Computed values

r2SCAN meta-GGA run on O4 S1 Sr1 (P2_1/c, No. 14) finished: bulk modulus B = 67 GPa [expt.: O4 S1 Sr1 (Pnma): bulk modulus 82 GPa]
r2SCAN meta-GGA run on Al2 Ca1 O6 Si1 (C2, No. 5) finished: bulk modulus B = 150 GPa
r2SCAN meta-GGA run on AuZn2 (Cmcm) finished: bulk modulus B = 118 GPa
r2SCAN meta-GGA run on Cr1 Ni3 S4 (P-43m, No. 215) finished: bulk modulus B = 59 GPa